PBE0+SOC run on ZnHg4Se5 in I-4m2, in the CdHg4Se5 lattice finished: theoretical band gap = 0.6 eV
HISS run on InGa2BAs4 in Pm finished: theoretical band gap = 0.8 eV
HSE run on Ta3ZrN4 in P-6m2, in the Ta3NbN4 lattice finished: theoretical band gap = 0.0 eV
LDA run on Al2LaZn3 in P6/mmm finished: theoretical band gap = 0.0 eV
LDA run on MnSn2 in I4/mcm finished: theoretical band gap = 0.0 eV
r²SCANh run on Cs2PbMnBr6 in P-3m1 finished: theoretical band gap = 4.4 eV
HSEsol run on K2NaP in F-43m finished: theoretical band gap = 1.5 eV
DD-PBE0 run on SrBeSbH in P3m1, ε_[0001] = +3%, uniaxial finished: theoretical band gap = 1.9 eV
HSE run on Ba6Te2S3Se in C2 finished: theoretical band gap = 2.5 eV
HSE06+D3 run on Be2Br3Cl in P1 finished: theoretical band gap = 6.7 eV
B1WC run on Ga2S3 in Imm2, +0.5% biaxial strain in the (001) plane finished: theoretical band gap = 2.5 eV [experiment: unstrained Ga2S3 (Cc): band gap = 2.8 eV]
GGA-PBEsol run on ZnO in F-43m, +4.5% axial strain along [001] at fixed cross-section finished: theoretical band gap = 0.5 eV [experiment: unstrained ZnO (zinc blende, F-43m): band gap = 3.27 eV]
HSEsol run on ZnSnP2 in P-4m2 finished: theoretical band gap = 1.2 eV [experiment: ZnSnP2 (chalcopyrite, I-42d): band gap = 1.45 eV (300 K, direct, undoped)]
GGA-PBEsol run on Hf4CN in I-4m2 finished: theoretical band gap = 0.0 eV
MS2 run on MgAu2GeO4 in I-4 finished: theoretical band gap = 0.0 eV
DD-RSH-CAM run on Ag3SO4F in P-43m finished: theoretical band gap = 4.8 eV